gaseous MoOCl(NEt2), name: chloro(diethylamido)oxomolybdenum; r2SCAN-D4//ωB97X-D3(BJ) (remark: not checked against measurements; a ground state's spin is unsure); vertical ionization energy 7.56 eV; adiabatic ionization energy 7.02 eV; vertical electron affinity 0.86 eV; adiabatic electron affinity 1.15 eV